DFT results

Q: What does DFT-r2SCAN give for LaPt₂BeSi [I4mm]?
A: The calculated energy gap is 0.00 eV.

Task: estimate the DFT-r2SCAN result for Rb₂Na₅CaH₄ [P4/mmm].
Answer: phonon-limited resistivity at 300 K along the most conductive direction (r2SCAN) 11.19 μΩ·cm, r2SCAN electrical resistivity anisotropy ratio (max/min) 191.36, r2SCAN electron-phonon resistivity at 77 K in the Ziman approximation 3.13 μΩ·cm, r2SCAN relative temperature coefficient of the electron-phonon resistivity, d(ln ρ)/dT, at 300 K 0.375 % per K, Drude relaxation time at 300 K (r2SCAN) 25.9 fs and r2SCAN plasma frequency 3.36 eV